Simulation summary

Within DFT-HSE06, In_Al in α-Al2O3 (space group R-3c, no. 167) (charge -1, spin 1/2, about C3 symmetry, nucleus: Al with 6 O at 1.82 to 1.99 Å, 3.74 Å from the atom with the most spin, mean of 3 alike) (remark: this charge is never the stable one; the isotropic part lacks core polarization) is found to have a principal ²⁷Al hyperfine value (smallest in size) of 5.39 MHz, a principal ²⁷Al hyperfine value (middle in size) of 5.69 MHz and a principal ²⁷Al hyperfine value (largest in size) of 6.21 MHz.